Ca2Cu2Ga [Immm], (100) surface, 8.5 Å film by BLYP → workfunction 2.76 eV
Ir3 La1 Mg3 Y2 (010) [Amm2], 6.3 Å thin film by DFT (r2SCAN) → density of electronic states g(E) within roughly 0.2 eV on either side of the Fermi level 0.516 states/eV per atom
Y2Rh2Au [P4/mbm], (100) surface, 7.1 Å film by TM (remark: doubtful: it includes the strain energy of another functional's geometry) → E_surf 1.76 J m⁻²
NiO2 (nickel(IV) oxide) [P63mc], two-dimensional (2D) nanosheet, number of layers: 4 by optPBE-vdW → ionisation energy 8.30 eV
Al1 Na1 P2 Se6, arsenic-on-phosphorus substitution in a sheet, with 7.14% arsenic by hybrid DFT (HSE06) → calculated maximum gap around the Fermi energy 2.993 eV, calculated energy gap between occupied and unoccupied states 2.993 eV
Cd1 Sn4 Te5 [I4] by PET-OMAD-S (machine-learned potential) → average volume per atom 30.1 Å³/atom
ScTaAl4 [F-43m], Hf substituting for Sc, 1 in 4 by DFT (r2SCAN) → ΔE_sub 0.09 eV
Co1 P1 Sc1 [Pnma], neutral hydrogen in an interstitial position, supercell size: 24 atoms, reference: pure elements by optB88-vdW (remark: doubtful: it includes the strain energy of another functional's geometry) → formation energy E_f 0.27 eV